- Pt5Fe (space group No. 65): DFT-PBEsol cell volume per atom 15 Å^3/atom
- PbBaBO3Br (space group No. 143), (0001) plane strained biaxially by +2.4%, remaining dimensions unchanged: DFT-r2SCAN energy difference ΔE with respect to the unstrained lattice 7.434 meV atom⁻¹, average of the two in-plane principal stresses (tension taken as positive) 2.044 GPa